First-principles data

crystal & system & theory & remark & energy relative to the adsorbed state F* [eV] \\
\hline
F occupying an interstitial site under the Si-terminated (021) face of C49-TiSi$_2$ & axes a < c < b, the most weakly bound atom of an adsorbed layer of 9.8 F atoms/nm² (8 per cell), with the others left on the surface, most stable site up to 2.37 Å deep & rev-vdW-DF2 & this method missed its lab check on pure metals; the real surface would probably be partly covered by its own adatoms; a host atom moved far off its site; metastable, as a structure with a displaced host atom lies lower & 3.25 \\